Computed values

Calculations on the (010) surface of MgOsO$_4$ (Cmmm, no. 65) (6.5-Å-thick slab) with PBEsol yield a surface energy of 0.65 J/m².